First-principles data

Within GLLB-SC, 3C-germanium carbide (under biaxial strain of -2.25% in the (110) plane) is found to have a CBM effective mass of 0.32 mₑ. PbMg2SeTe2 (Imm2) was studied in DFT (r2SCAN), where its CBM effective mass equals 0.57 mₑ. NaLiTe (P4/nmm) was studied in DFT-LDA, where its CBM effective mass equals 0.42 mₑ. Within r2SCAN+D3(BJ)-ATM, hexagonal La2O3 (P-3m1) (remark: doubtful) is found to have a CBM effective mass of 1.36 mₑ. InAlScGaN₄ (Cm) was studied in DFT-LDA, where its CBM effective mass equals 0.51 mₑ. Within rVV10, TaBiSr₂O₆ (Pmm2) (remark: doubtful) is found to have a CBM effective mass of 0.92 mₑ. Al₂GaYN₄ (P3m1) (in the ScGaAl₂N₄ lattice) was studied in DFT (r2SCAN), where its CBM effective mass equals 0.28 mₑ. Within DFT (r2SCAN), Ti₂La₃N₃O₄ (I4̄m2) (uniaxial [001] strain of -1.5%) is found to have a CBM effective mass of 0.48 mₑ. InSc₂YN₄ (I4̄m2) (uniaxial [110] strain of -0.8%) was studied in DFT (PBEsol), where its CBM effective mass equals 0.27 mₑ. MoWS₂Se₂ (Pm) ((001) biaxial strain, ε_∥ = +3%, ε_⊥ = 0) was studied in DFT-LDA (remark: doubtful), where its CBM effective mass equals 0.52 mₑ. A two-dimensional crystal of MoW₂S₃Se₃ (both in-plane lattice constants changed by +3%) was studied in GFN1-xTB (tight binding), where its CBM effective mass equals 0.47 mₑ. ZnSiCS (P3m1) (on the lattice of CdSiCS) was studied in RPBE, where its CBM effective mass equals 0.14 mₑ. Within GFN1-xTB (tight binding), 21R-carborundum (uniaxial [0001] strain of -0.75%) is found to have a CBM effective mass of 0.57 mₑ. Experiment gives unstrained SiC (α, P63mc) an electron mass of 0.6 m_e (averaged effective mass). Na2Li2SSe (R3m) was studied in DFT (PBEsol), where its CBM effective mass equals 0.29 mₑ. Within PBE+D3(BJ), W₄Se₅Te₃ (P3m1) (uniaxial [11̄00] strain of -1%) (remark: doubtful) is found to have a CBM effective mass of 0.44 mₑ. Within DFT (r2SCAN), a two-dimensional crystal of SnS₂ (stannic sulfide) is found to have a CBM effective mass of 0.38 mₑ.